B2GP-PLYP-D3(BJ)//ωB97X-D3(BJ) predicts that the gas-phase dissociative ionization e⁻ + GaMe(dmae) → GaMe⁺ + dmae + 2 e⁻ (dmae: 2-dimethylaminoethoxo) (remark: not checked against measurements) has a thermochemical reaction threshold ΔE(0 K) of 10.79 eV.